formula, case, method, remark, "Hf 4f7/2 core-level binding energy (CLBE, from the surface's pre-adsorption vacuum level, aligned to one measured peak) [eV]"
hydroxylated monoclinic HfO2 (-111) facet with 2.3 terminal OH and 2.3 μ-OH groups per nm², "surface Hf atom (bonded to 7 O and H; 2.0 Å below the adsorbate-free surface's top heavy atom) beside intact adsorbed SiH3(NEt2), coverage 0.76 per nm²", r²SCAN ΔSCF on r²SCAN+rVV10 geometries, "its lab check passed, but had no case like this; its calibration, in a metal, may not carry over; less sure for a transition metal in a compound", 21.42